Calculated properties

| crystal | case | method | remark | net GPC (Co, 400 °C) [atoms/nm²] | net GPC (Si, 400 °C) [atoms/nm²] |
|---|---|---|---|---|---|
| three-step thermal ALD of CoSi2 from successive exposures of Co/Si-terminated CoSi2(110) to (η⁵-C5H5)Co(CO)2, SiH4 and H2 | doses: 10 Pa for 2 s then 100 Pa for 10 s then 100 Pa for 10 s, with 5 s purges | a mean-field microkinetic model on optB88-vdW//rev-vdW-DF2 (worse than guessing on published processes) | this model missed its lab check; the precursor already loosens a ligand as it lands; the model has no sink for the precursor's carbon, so any that stays limits growth; self-limited growth, with solid C favoured | 3.8 | 7.7 |